Calculations on the reaction TiBr* + H* → Ti* + HBr* on Si-terminated TiSi(210) (axes b < c < a) with RPBE//rev-vdW-DF2 (remark: this method puts whole depositions too far uphill) yield a reaction energy E_rxn, non-interacting separate adsorbates of 2.21 eV. Calculations on the loss of one Cl atom from adsorbed Al(C₂H₅)Cl₂ to the Al/Ir-terminated IrAl(110) surface, leaving Al(C₂H₅)Cl* and Cl* with harmonic transition-state theory on optB88-vdW//rev-vdW-DF2 (remark: the same calculation in rev-vdW-DF2 missed its lab check on barriers) yield a decadic logarithm of the forward rate coefficient in s⁻¹ at 200 °C of 9.2, a decadic logarithm of the forward rate coefficient in s⁻¹ at 300 °C of 9.9, a decadic logarithm of the forward rate coefficient in s⁻¹ at 400 °C of 10.3, a 300 °C reverse rate constant per site at unit coverages, log10(k/s⁻¹) of 10.3 and a log10 of the reaction probability per incident gas molecule at 300 °C of 0.0. With r2SCAN+rVV10//rev-vdW-DF2, we obtain for the reaction SiCl2CH3* → CH3* + SiCl2* on Co/Si-terminated CoSi(100) (remark: not checked against measurements; the slab's lower magnetic state isn't used) a reaction energy E_rxn, non-interacting separate adsorbates of 0.23 eV. With r2SCAN-D4//ωB97X-D3(BJ), we obtain for the gas-phase dissociation SiCpF3 → SiF3 + Cp (remark: not checked against measurements) a BDE at 0 K of 3.22 eV. Calculations on an In atom (bonded to 5 O; 2.89 Å from the defect) at interstitial H (charge -1; as a hydroxyl; nearest metals Zn at 2.4 Å, Zn at 2.4 Å, Zn at 2.5 Å, In at 2.8 Å and In at 2.9 Å) in In-Ga-Zn oxide (amorphous, 3:1:2 metal atomic ratio) with DFT-r2SCAN (remark: such values missed their lab check, which had only other elements; a learned potential made the glass; metals trap two of the electrons, and in HSE06 such forms are almost never as stable as charge +1) yield a ¹¹⁵In C_Q of -266 MHz and a ηQ of 0.54. Calculations on CsCl-type RhAl(110) with one adsorbed C atom per cell (100 Å² surface cell) with LAK + Boltzmann transport (remark: the same calculation in r2SCAN missed its lab check on pure metals; a wider cell would probably scatter more) yield a diffuse scattering fraction 1 - p (0 for specular scattering) of 0.411, a thickness-normalized surface resistivity contribution, Δρ·t per surface, thick film, current-direction average of 12.04 μΩ cm nm, a resistivity increase due to surface scattering times film thickness, per surface, for thick films carrying current along [001] of 12.29 μΩ cm nm, a resistivity increase due to surface scattering times film thickness, per surface, for thick films carrying current along [11̄0] of 12.11 μΩ cm nm, a diffuse scattering cross-section per defect, σ_diff of 31.3 Å² and a ρt (defective) − ρt (clean), scaled to an areal defect density of 1 nm⁻² of 9.16 μΩ cm nm. With scalar-relativistic CCSD(T), we obtain for a neutral Si atom interacting with a neutral Ti atom in vacuum (lowest electronic state found, spin-unrestricted) (remark: unlike r2SCAN's) a net number of unpaired spins at a separation of 0.3 Å of 4, a net number of unpaired spins at a separation of 0.8 Å of 6, a net number of unpaired spins at a separation of 1.3 Å of 0.00 and a net number of unpaired spins at a separation of 2 Å of 0.00. With transition-state theory on r2SCAN+rVV10, we obtain for tetrakis(tert-butoxo)hafnium adsorbed on a full inhibitor layer of trimethoxy(propyl)silane (bound by Si(nPr)(OMe)3 + H* → SiC5H13O2* + CH4O; 2.5 per nm²) on amorphous HfO₂ with 6.7 OH/nm² (1.19 nm² cell, gas at 10 Pa) (remark: not checked against measurements; crowded by its periodic images; one patch of a glass that a learned potential made; with estimated vibrations) a log10 of the equilibrium site occupancy (fraction of sites) by the intact molecule at 250 °C, neglecting reactions of -9.0. With DFT-PBEsol, we obtain for Ge-substituted Pbca ZrO₂ (antipolar orthorhombic), Ge/(all cations) = 6.25% (clamped to the polar phase's (111) plane at +1% biaxial strain, in its own lowest orientation, one quasi-random Zr30Ge2O64 cell) (remark: not checked against measurements) a total energy difference with respect to the Pca2_1 ferroelectric film of 29.6 meV per formula unit. With DFT-HSE06, we obtain for the Hᵢ-Hᵢ associate in A-La₂O₃ (in its lowest form at each charge) (remark: not checked against measurements) a defect relaxation volume in charge state +2 at EF = E_VBM of 17.9 Å^3, a ΔV_rel (q = +2, EF = EC) of 19.6 Å^3, a ∂E^f/∂ε_biax, (001) plane, tensile ε > 0, q = +2, EF = VBM of -72 meV/%, a lowest slope of formation energy vs. tensile strain among defect orientations, uniaxial stress along [100], charge +2, Fermi level at the valence band maximum of -19 meV/% and a strain coefficient of the formation energy (tension positive) for uniaxial loading along [100] with free lateral relaxation, most positive over orientations, charge +2, Fermi level at EV of 2 meV/%. Calculations on SiClF(ads) → SiCl(ads) + F(ads) on Si-terminated CoSi₂(111) with rev-vdW-DF2 (remark: this method missed its lab check) yield a barrier height from the adsorbed reactant to the transition state of 0.93 eV. With ωB97X-D3(BJ), we obtain for gaseous GaF3(SMe2)⁺ (doublet, in loosely held pieces, cation of: (dimethyl sulfide)trifluorogallium) a net Hirshfeld charge on the Ga atom of 0.87 e, a Hirshfeld q_min(F) of -0.28 e, a maximum Hirshfeld partial charge among the F atoms of -0.25 e, a Ga Hirshfeld spin population of 0.00, a lowest spin population on an individual fluorine atom from Hirshfeld analysis of 0.00 and a maximum Hirshfeld spin population on a single F atom of 0.03. With DFT-r2SCAN, we obtain for a single interstitial Al atom in a-SiBCN:H with 8% H (charge +1, mean over cells' lowest sites) (remark: the glass is a bond-switching model; the guest binds to a flaw of the glass in some cells) a QB(Al) of 2.51 e and a spin moment of the whole cell (N↑ − N↓) of 0 Bohr magnetons. Calculations on the cleavage of adsorbed SiI₃N(C(CH₃)(NCH₃))(CH₃) into surface-bound N,N'-dimethylacetamidinate and SiI₃ on the nickel-terminated (100) face of delta-Ni₂Si (axes chosen so that b < a < c) (Me-amd: N,N'-dimethylacetamidinate) with r2SCAN+rVV10//rev-vdW-DF2 (remark: not checked against measurements; a lower, chelated state may have been missed) yield a reaction energy E_rxn, non-interacting separate adsorbates of -1.92 eV. With r2SCAN-D4//ωB97X-D3(BJ), we obtain for the gas-phase reaction e + NiCl₂(PH₃) → NiCl(PH₃) + Cl⁺ + 2e (remark: not checked against measurements; the double hybrid and the other functionals disagree) a thermochemical onset at 0 K of 16.18 eV. With rev-vdW-DF2, we obtain for Al(CH₃CH(CH₂)CH₃)3Cl on the Al termination of Al₃Ta(110) (remark: this method missed its lab check) an energy of formation from Al(s), CH₄(g), HCl(g) and H₂(g) of 4.83 eV. Calculations on the gas-phase dissociative electron attachment e⁻ + SiH2F(NsBu2) → SiHF(NsBu2) + H⁻ with B2GP-PLYP-D3(BJ)//ωB97X-D3(BJ) (remark: not checked against measurements) yield a thermochemical onset at 0 K of 3.44 eV. Calculations on Hᵢ in indium gallium zinc oxide InGaZnO₄ (space group P2/m) (with its cations ordered, in its lowest form at each charge) with DFT-r2SCAN (remark: not checked against measurements) yield a defect relaxation volume in charge state +1 at EF = E_VBM of 6.1 Å^3, a ΔV_rel (q = +1, EF = EC) of 9.3 Å^3, a ∂E^f/∂ε_biax, (001) plane, tensile ε > 0, q = +1, EF = VBM of 59 meV/% and a dE_f/dε (uniaxial stress ∥ [100], tensile ε > 0, q = +1, EF = E_VBM) of 0 meV/%. With ωB97M-V//ωB97X-D3(BJ), we obtain for gaseous PdS⁺ (cation of: palladium monosulfide) a multiplicity of the electronic ground state of 4. Calculations on isolated Au adatom on an unsupported GaTe monolayer with rev-vdW-DF2 (remark: the same atoms are lower as another defect; such values missed their lab check) yield a transition level ε(0/+) measured from the VBM of 0.49 eV, a transition level ε(0/+) measured down from the CBM of 0.96 eV, an absolute (+1/0) transition level (vacuum level = 0) of -5.01 eV, a transition level ε(-/0) measured from the VBM of 1.34 eV, a transition level ε(-/0) measured down from the CBM of 0.11 eV and an absolute (0/-1) transition level (vacuum level = 0) of -4.16 eV. With RPBE + a Boltzmann size-effect model, we obtain for Heusler MgNi₂In (averaged over orientations, single crystal with fully diffuse surfaces) (remark: not checked against measurements; its bulk resistivity comes from a calculation that missed its lab check) a resistivity of a 5 nm wide square wire at 295 K of 23.7 uOhm cm, a resistivity of a 10 nm wide square wire at 295 K of 15.6 uOhm cm, a resistivity of a 20 nm wide square wire at 295 K of 11.4 uOhm cm and a resistivity of a 50 nm wide square wire at 295 K of 8.75 uOhm cm. Calculations on the reaction [C2H3O2]* + HfCp(NMe2)3 → NMe2* + [C2H3O2]Hf(C5H5)(NMe2)2 (HfCp(NMe2)3 = (cyclopentadienyl)tris(dimethylamido)hafnium) at a full inhibitor layer of acetic acid (bound by AcOH + OH* → C2H3O2* + H2O; 3.4 per nm²) on amorphous SiO₂ with 4.1 OH/nm² (1.45 nm² cell) with ωB97M-V//r2SCAN+rVV10 (remark: not checked against measurements; one patch of a glass that a learned potential made; the slab has a lower form) yield an energy change of reaction from isolated reactants to adsorbed products of -1.52 eV. Calculations on an O atom (of a hydroxyl; neighbours Zn at 1.97 Å (which has 4 O), Zn at 2.02 Å (4 O), In at 2.24 Å (6 O); H at 1.006 Å; 1.01 Å from the defect) at interstitial H (charge +1; as a hydroxyl; nearest metals Zn at 2.2 Å, Ga at 2.4 Å, Zn at 2.4 Å, In at 2.6 Å and In at 2.8 Å) in In-Ga-Zn oxide (amorphous, 2:1:1 metal atomic ratio) with DFT-r2SCAN (remark: such values missed their lab check; a learned potential made the glass) yield an electric quadrupole coupling constant C_Q of the O-17 nucleus of -3.68 MHz and a ηQ of 0.56. Calculations on the gas-phase reaction SiH3(OtBu) → SiH2 + tBuOH with transition-state theory on r2SCAN-D4//PBE0-D3(BJ) (remark: not checked against measurements; the saddle lies below the separated products) yield a log10 k_uni (s⁻¹) in the high-pressure limit at 200 °C of -19.8, a log10 k_uni (s⁻¹) in the high-pressure limit at 300 °C of -13.9 and a log10 k_uni (s⁻¹) in the high-pressure limit at 400 °C of -9.8. Calculations on MoN(CO)* → Mo(CO)* + N* on the Mo/N-terminated β-Mo₂N(001) surface with rev-vdW-DF2 (remark: the saddle has no imaginary mode on a rigid slab) yield a Mo-N bond length in the transition state (breaking bond) of 2.79 angstrom, a net Bader charge on the adsorbate in the activated complex of -1.42 e and a zero-point energy correction to the forward activation energy of -0.04 eV. Calculations on one CO molecule in amorphous hydrogenated carbon (a-C:H) containing 36 at.% hydrogen (C₉₆H₅₄ model) (at one cell's lowest site, centred 2.64 Å from the nearest atom of the undisturbed glass, closest contact O to H 2.67 Å) with r2SCAN on r2SCAN+rVV10 geometries (remark: not checked against measurements; the glass is a bond-switching model; for the intact gas, which may also react with the glass) yield an incorporation energy E_inc (free-gas reference, negative means bound) of -0.06 eV. Calculations on bcc Mo(100) roughened by 0.5 monolayer of its own atoms on random lattice sites and then with 3.8 Cl atoms per nm², deposited at random and annealed (mean of 2 samples, 159 Å² surface cell) with PBEsol + Boltzmann transport (remark: the same calculation in r2SCAN missed its lab check; the bare face reconstructs in this cell) yield a diffuse scattering fraction 1 - p (0 for specular scattering) of 0.826 and an excess resistivity × film thickness per surface, thick-film limit of 10.12 μΩ cm nm. Calculations on the gas-phase dissociative ionization e⁻ + AsCl2(NHtBu) → AsCl2⁺ + NHtBu + 2 e⁻ with ωB97M-V//ωB97X-D3(BJ) (remark: not checked against measurements) yield a thermochemical onset at 0 K of 11.42 eV. Calculations on reacted HF (split into F (on Al) and H (on O)) on bare alpha-Al₂O₃ (0001) (coverage 0.73 per nm²) with r2SCAN on r2SCAN+rVV10 geometries (remark: other products may be lower) yield an adsorbate-induced VL shift vs. the surface before adsorption of 0.63 eV. Calculations on the elementary step cyclo[C(C(CH)(CH₂))CH(O)CHC(C)CHCH]* -> cyclo[C(C(C)(CH₂))CH(O)CHC(C)CHCH]* + H* on the Ru(0001) surface with optB88-vdW//rev-vdW-DF2 (remark: not checked against measurements) yield a reaction energy E_rxn, non-interacting separate adsorbates of -0.21 eV. With ωB97M-V/SMD//B3LYP-D4 with 12 explicit outer waters, we obtain for the uncharged aqueous species [Nb(SO₄)(OH)₃(H₂O)₂] (octahedral, singlet, ligand bound by 1 sulfuryl O; ligand, in any protonation state: sulfate) a total outer-water charge (IAO) of 0.35 e. With CCSD(T)//ωB97X-D3(BJ), we obtain for the formation of MoO(SiH₃)(OH)F₂ from MoO₂F₂ and SiH₄ via gas-phase addition (remark: not checked against measurements; its basis overbinds saddles with such heavy atoms, so the barrier is probably too low) an activation enthalpy ΔH‡ at 298 K for the singlet pathway from isolated reactants of 165.3 kJ mol⁻¹.